With r2SCAN+rVV10, we obtain for I-exchanged Si(111):H (one H per top Si atom) with 7.8 H per nm² converted to I (1.15 nm² slab cell) (remark: from a provisional projection) a bond-averaged I-Si ICOHP for added I atoms with Si coordination number 1 of -5.51 eV and a mean ICOBI per I–Si bond, added I with 1 Si neighbors of 0.97.